We ran PBEsol on Si substituting for Ga in In5Ga3As8 (R3) (1 in 6) and found that its substitutional energy is 0.87 eV.

We ran HSE06 on copper-site indium (InCu) in intermetallic Pt<sub>7</sub>Cu (Fm-3m) (1-in-4 replacement) (remark: doubtful) and found that its substitutional energy is -1.36 eV.

When gold-site nickel (NiAu) in AcAuAsH (P3m1) (1-in-8 replacement) is calculated with PBEsol (remark: doubtful), the substitutional energy is -0.59 eV.

When titanium-site vanadium in wurtzite-derived zinc titanium nitride (1-in-8 replacement) is calculated with r2SCAN+D3(BJ)-ATM, the substitutional energy is 1.80 eV.

We ran PET-OMat-S (machine-learned potential) on Pt substituting for Ni in Ni3Si (Pm-3m) (1 in 24) and found that its substitutional energy is 0.14 eV.

We ran r2SCAN on arsenic-site tellurium (TeAs) in MgHgSi<sub>2</sub>As<sub>4</sub> (I-4) (1-in-20 replacement) and found that its substitutional energy is 1.16 eV.

When gallium-site tin (SnGa) (next to 3 As and 1 P) in Ga<sub>3</sub>Al<sub>3</sub>P<sub>2</sub>As<sub>4</sub> (Pmm2) (1-in-6 replacement) is calculated with r2SCAN, the substitutional energy is 1.86 eV.

We ran PBEsol on cobalt-site ruthenium (RuCo) (9-fold site) in intermetallic HfCoAl (P31m) (1-in-9 replacement) and found that its substitutional energy is -0.01 eV.

We ran PBEsol on tantalum-site scandium (ScTa) in barium lanthanum tantalum oxide (Ba<sub>2</sub>LaTaO<sub>6</sub>) (C2/m) (1-in-4 replacement) and found that its substitutional energy is 4.28 eV.

We ran r2SCAN on hafnium-site scandium (Sc<sub>Hf</sub>) in hafnium pyrovanadate (Pa-3) (1-in-4 replacement) (remark: doubtful) and found that its substitutional energy is 3.17 eV.

When antimony-site germanium (GeSb) in filled skutterudite SrRu<sub>4</sub>Sb<sub>12</sub> (1-in-24 replacement) is calculated with LDA (remark: doubtful: it includes the strain energy of another functional's geometry), the substitutional energy is 0.69 eV.

When magnesium-site iridium (IrMg) (4-fold site) in magnesium orthosilicate (Cmc2<sub>1</sub>) (1-in-12 replacement) is calculated with HSE06 (remark: doubtful: it includes the strain energy of another functional's geometry), the substitutional energy is 6.97 eV.

When barium-site lutetium (LuBa) in barium niobium oxide (Ba<sub>2</sub>Nb<sub>5</sub>O<sub>9</sub>) (P4/mmm) (1-in-4 replacement) is calculated with PBEsol, the substitutional energy is 2.28 eV.

When germanium-site indium (InGe) in scandium germanide (Sc<sub>4</sub>Ge<sub>3</sub>) (I-43d) (1-in-12 replacement) is calculated with r2SCAN, the substitutional energy is 1.61 eV.

We ran MACE-MPA-0 (machine-learned potential) on manganese-site iron (FeMn) in intermetallic MnPd<sub>3</sub>Al<sub>4</sub> (P4/mmm) (1-in-4 replacement) and found that its substitutional energy is -0.22 eV.

When Si substituting for P (next to 4 Ga) in InGa2P2Sb (Imm2) (1 in 10) is calculated with optPBE-vdW (remark: doubtful: it includes the strain energy of another functional's geometry), the substitutional energy is 0.85 eV.

We ran HSE06 on selenium-site tellurium (TeSe) in scandium selenide (Sc<sub>5</sub>Se<sub>4</sub>) (I4/m) (1-in-12 replacement) and found that its substitutional energy is 0.87 eV.

When tantalum-site tungsten (WTa) (16-fold site) in intermetallic Ta<sub>3</sub>Nb<sub>3</sub>Co<sub>7</sub> (R3m) (1-in-12 replacement) is calculated with SevenNet-0 (machine-learned potential), the substitutional energy is 0.27 eV.

We ran LDA on tungsten-site vanadium (next to 5 S and 1 Te) in a sheet of ordered WS<sub>1.5</sub>Te<sub>0.5</sub> (1-in-12 replacement) (remark: doubtful: it includes the strain energy of another functional's geometry) and found that its substitutional energy is 0.09 eV.

When cadmium-site silver (AgCd) (site 3 of 3) in rubidium cadmium arsenide (Rb<sub>2</sub>Cd<sub>5</sub>As<sub>4</sub>) (Cmcm) (1-in-20 replacement) is calculated with vdW-DF2, the substitutional energy is 0.63 eV.

We ran BEEF-vdW on silicon-site indium (InSi) (next to 1 Mo, 5 Pt and 2 Si) in molybdenum platinum silicide (MoPt<sub>2</sub>Si<sub>3</sub>) (Pmc2<sub>1</sub>) (1-in-12 replacement) and found that its substitutional energy is 1.15 eV.

When As substituting for S (next to 2 Hf and 1 Sn) in HfSnS4 (C2/m) (1 in 24) is calculated with HSE06+D3(BJ), the substitutional energy is 3.02 eV.

We ran PBEsol on iron-site niobium (NbFe) in L21 FeCo<sub>2</sub>Ga (1-in-8 replacement) and found that its substitutional energy is -0.13 eV.

We ran PET-OMat-S (machine-learned potential) on tungsten-site lithium (LiW) in β-tungsten diphosphide (1-in-12 replacement) and found that its substitutional energy is 1.02 eV.